First-principles data

compound; symmetry; system; theory; remark; workfunction [eV]
Ti2TaMo6(010) surface; No. 12; 13.2 Å thick film; rMS-RPBEl; -; 4.56
Sc6Au5Ga(010) surface; No. 65; 14.3 Å thick film; r²SCAN; -; 3.75
TiRh8(110) surface; No. 139; 22.8 Å thick film; r2SCAN+SOC; -; 4.82
YRh2B2C(100) surface; No. 139; 3.7 Å thick film; HSE06; doubtful; 4.09
ordered Mg0.5Zn0.5Pd(110) surface; No. 123; 4.2 Å thick film; LDA; -; 4.21
triuranium octoxide(10-10) surface; No. 189; 5.9 Å thick film; PBEsol; doubtful; 3.59
Mg2PdGa3(10-10) surface; No. 194; 13.6 Å thick film; HSE06; -; 3.90
TaGe(001) surface; No. 198; 12.7 Å thick film; HSE06; -; 4.22
ZrMoS2Te2; Cm; sheet, 1 layer; r2SCAN+D3(BJ); doubtful; 5.82
SrIr2Si2(100) surface; No. 139; 8.2 Å thick film; TASK; doubtful; 3.79
YPd2Si2; -; (100) slab, around 8 angstroms thick, outermost palladium swapped out for platinum; HSEsol; -; 4.42
Ni3Si4; C2/m; (001) surface, 9.0 Å film; r2SCAN+rVV10; -; 4.47
HfRhAs; -; (10-10) slab, ~11 Å thick, indexed on the ordered crystal's axes; PBEsol; -; 3.74
TaPd2Au6; C2/m; (100) surface, 11.7 Å film; r²SCAN; -; 4.63
CaY8(110) surface; No. 139; 15.0 Å thick film; HSE06; -; 2.75
Rh5Sn(010) surface; No. 12; 3.9 Å thick film; r²SCAN; -; 4.98
Ta2Mo9(001) surface; No. 2; 13.6 Å thick film; HISS+SOC; -; 3.78
YHf4Ru5(101) surface; No. 123; 12.7 Å thick film; N12; -; 3.28
TaIrRh(10-10) surface; No. 194; 3.8 Å thick film; rMS-RPBEl; -; 4.02
Nb5Te4(101) surface; No. 87; 6.8 Å thick film; r²SCAN; -; 3.96
PtGaGe(110) surface; No. 216; 10.5 Å thick film; PBEsol; -; 4.78
MgHfZrPd(110) surface; No. 99; 6.9 Å thick film; rev-vdW-DF2; -; 3.97
HfNbTi3C5(110) surface; No. 107; 6.6 Å thick film; r2SCAN+D3(BJ)-ATM+SOC; -; 3.91
YScAu2Ga2; -; (11-20) film, about 9 Å thick, with Cu for the outermost Au; r²SCAN; -; 4.15